Calculated properties

According to LDA, rhombohedral Ir$_{3}$NbSi$_{4}$ [#146] (remark: doubtful: it includes the strain energy of another functional's geometry) has a formation energy of -0.51 eV/atom. At the PBEsol level, trigonal Al$_{3}$Ga$_{2}$InP$_{6}$ [#156] shows an isotropic aggregate V$_{S}$ of 3.563 km s⁻¹ and an elastic Debye temperature θ$_{D}$ of 427.4 K. According to r²SCAN, hexagonal IrZrP [#189] has a V/N of 15.5 Å³ per atom. According to r²SCAN, cubic CuPdScMg [#216] has a crystal density of 6.019 g cm⁻³, a mean NN distance of 2.778 Å, a lattice parameter a of 6.415 Å and an average Pd-site bond length (8 nearest neighbors) of 2.778 Å. At the r²SCAN+D3(BJ)-ATM+SOC level, tetragonal Sb$_{4}$AlN$_{5}$ [#119] shows an electronic density of states near the Fermi level (within about 0.2 eV) of 0.346 states/eV per atom. At the r²SCAN level, orthorhombic Ga$_{2}$Al$_{2}$NbZr [#44] shows a formation energy of -0.46 eV/atom. According to PET-MAD-S 1.6 (machine-learned potential), orthorhombic CdPb$_{2}$S$_{3}$ [#71] (biaxial ε$_{∥}$ = +4.5%, (001) plane) has a lowest optical-branch frequency at the BZ center (negative for an imaginary mode) of -82.97 cm⁻¹. According to PBEsol, cubic ZnPdRhMg [#216] has a formation energy of -0.55 eV/atom.